Simulation summary

Compound	Symmetry	Functional	Remark	Relative energy vs. the P213 polymorph [meV atom⁻¹]
cubic RuSi	#216	PW91	doubtful: it includes the strain energy of another functional's geometry	868.3
cubic FeSi	#225	PBEsol	not the ground state; doubtful: it includes the strain energy of another functional's geometry	818.6